Computed values

Br2HfS2 (C2/m)
functional: r²SCAN+D3(BJ)
average volume per atom: 25.8 Å³ per atom

PtPdNi2 intermetallic (R-3m), (11-20) surface, t_film = 4.0 Å
functional: DFT (PBEsol)
average DOS within approximately ±0.2 eV of the Fermi level: 1.843 states/eV per atom
spin polarisation near the Fermi level: -59.97 %
largest local magnetic moment (spin contribution): 0.892 μB

digallium triselenide (Ga2Se3) (C2/m), freestanding sheet, 1 monolayer
functional: DFT (r2SCAN)
ionization potential: 5.46 eV

Sc6Au5Ga intermetallic (C2/m)
functional: r²SCAN+SOC
average DOS within approximately ±0.4 eV of the Fermi level: 0.654 states/eV per atom